Calculated properties

With r2SCAN+rVV10, we obtain for a Ti atom (in C9H21O3Ti; bonded to 3 O, and to 2 O of the surface) of the adsorbed product of the step O-H* + Ti(OiPr)4 → O-Ti(OiPr)3* + iPrOH on hydroxylated monoclinic HfO<sub>2</sub>(-111) surface (2.3 terminal OH/nm², 2.3 bridging OH/nm²) (θ = 0.76 nm⁻²) (remark: the product may have lower forms) a Ti-O bond length (min) of 1.80 Å, a maximum bond distance r<sub>max</sub>(Ti–O) of 1.96 Å, a d<sub>min</sub>(Ti_ads–O_surf) of 1.77 Å, a maximum bond length r<sub>max</sub>(Ti–O_surf) of 2.07 Å and a vertical offset Δz from the highest non-H atom of the pre-adsorption surface of 0.7 Å.

With r2SCAN+rVV10, we obtain for a surface Ti atom (bonded to 5 O, and to O of the adsorbate; 1.5 Å below the adsorbate-free surface's top heavy atom) beside the adsorbed product of the step O-H* + MoO2Cl2 → O-MoO2Cl* + HCl on hydroxyl-covered anatase TiO<sub>2</sub>(001) with a terminal OH density of 4.7 × 10¹⁴ cm⁻² (θ = 0.78 nm⁻²) (remark: the real surface's full reconstruction is left out; the product may have lower forms) a Ti-O bond length (min) of 1.79 Å, a maximum bond distance r<sub>max</sub>(Ti–O) of 2.24 Å and a Ti–O bond length to the adsorbate of 1.93 Å.

Calculations on a surface Ti atom (bonded to 3 O, and to 3 O of the adsorbate; 0.9 Å above the adsorbate-free surface's top heavy atom) beside intact adsorbed O3 on (111) surface of TiN with a full oxygen overlayer where the next nitrogen layer would lie and hydrogen on every third oxygen atom (θ = 1.08 nm⁻²) with r2SCAN+rVV10 (remark: an idealized termination; at best metastable, as a reacted form is lower; a bond of the surface opens) yield a Ti-O bond length (min) of 1.84 Å, a maximum bond distance r<sub>max</sub>(Ti–O) of 2.15 Å, a d<sub>min</sub>(Ti_surf–O_ads) of 1.91 Å and a distance from Ti to its farthest bonded O neighbour in the adsorbate of 1.99 Å.